Sr2Au2PAs in P-6m2
functional: PBEsol
remark: without LO-TO splitting
maximum zone-center phonon frequency (no LO-TO splitting): 200 1/cm

Cs2IrCl4Br2 in I4/mmm
functional: PBEsol
remark: without LO-TO splitting
maximum zone-center phonon frequency (no LO-TO splitting): 322 1/cm

Ga5CuPd6 in P2/m, monoclinic
functional: PBEsol
remark: without LO-TO splitting
maximum zone-center phonon frequency (no LO-TO splitting): 238 1/cm

MnGe4Se5 in I4, tetragonal
functional: SevenNet-l3i5 (machine-learned potential)
remark: without LO-TO splitting
maximum zone-center phonon frequency (no LO-TO splitting): 159 1/cm